Calculated properties

Q: What does HSE12 give for GaInS₂ [R3m] (uniaxial ε_[0001] = +1%, ε⊥ = 0)?
A: The calculated energy gap is 2.37 eV.